When an N atom (in C8H21N2Si; bonded to H, C and Si) of reacted SiH2(NHtBu)2 (split into C8H21N2Si (on O) and H (on Mo)) on Mo(110), with half a layer of O in threefold hollows (2×1) (coverage 0.55 per nm²) is calculated with PBEsol ΔSCF on r²SCAN+rVV10 geometries (remark: its lab check passed, but had no case like this; other products may be lower), the core-level N 1s binding energy (from the Fermi level, calibrated to one measured line) is 398.57 eV. We ran r2SCAN meta-GGA on the (Si_Ge + Y_Ge) complex in α-quartz GeO2 (charge state -1) (remark: such values missed their lab check) and found that its initial-state O 1s binding-energy shift from the perfect crystal (one atom 4.0 Å from the defect's centre) is -0.48 eV, its initial-state Ge 2p binding-energy shift from the perfect crystal (one atom 4.1 Å from the defect's centre) is -1.08 eV, its initial-state O 1s binding-energy shift from the perfect crystal (one atom 4.9 Å from the defect's centre) is -0.54 eV and its initial-state Ge 2p binding-energy shift from the perfect crystal (one atom 4.9 Å from the defect's centre) is -0.97 eV.